tetragonal intermetallic MnPd$_{2}$Ga (P4/mmm), neutral missing gallium atom, 32-atom cell / PBEsol+DMFT / largest screened d-shell local moment in the paramagnetic phase 4.005 Bohr magnetons / max. d-shell μ$_{inst}$ 4.085 Bohr magnetons
NiAgCu2 (R-3m), (11-20) surface, 5.2 Å film / PBEsol+DMFT / largest screened d-shell local moment in the paramagnetic phase 0.531 Bohr magnetons / max. d-shell μ$_{inst}$ 1.001 Bohr magnetons / quasiparticle mass renormalization 2.200
tetragonal copper iron tin sulfide (Cu$_{2}$FeSnS$_{4}$) (I-42m) / PBEsol+DMFT (remark: not the ground state) / largest screened d-shell local moment in the paramagnetic phase 3.785 Bohr magnetons / max. d-shell μ$_{inst}$ 3.836 Bohr magnetons
cubic thallium manganese chloride (Tl$_{2}$MnCl$_{6}$) (Fm-3m) / PBEsol+DMFT / largest screened d-shell local moment in the paramagnetic phase 3.156 Bohr magnetons / max. d-shell μ$_{inst}$ 3.370 Bohr magnetons